First-principles data

P-6m2 MoP(0001) on P-3m1 SnS2(0001) by r2SCAN+rVV10 → d_min (film–substrate) 2.21 Å, dipole potential step across the interface -1.29 eV
InSe(0001) (P63/mmc) covered by fcc Rh(111) by r2SCAN+rVV10 (remark: this method failed a lab check: work of separation) → work per unit area to separate the interface into two free surfaces 1.15 J/m²
cubic Li2S(111) covered by cubic RuAl(100) by r2SCAN+rVV10 → d_min (film–substrate) 2.39 Å, dipole potential step across the interface 2.38 eV
C2/m TaAs2(20-1) on I-42d MgGeAs2(110) by r2SCAN+rVV10 → d_min (film–substrate) 2.50 Å, dipole potential step across the interface 0.58 eV